* normal spinel MgAl2O4, Pd-for-Mg substitution: HSE06 emission width at 300 K (hole capture at charge -1) 0.71 eV
* ordered In0.5Al0.5P in No. 115, Au-for-In substitution: HSE06 emission width at 300 K (hole capture at charge -2) 0.23 eV
* rhombohedral LaAlO3 in No. 167, interstitial W atom: HSE06 (remark: a lower state may be missing; the guest may have taken a host atom's site; this method missed its lab check on levels) emission width at 300 K (hole capture at charge +4) 0.74 eV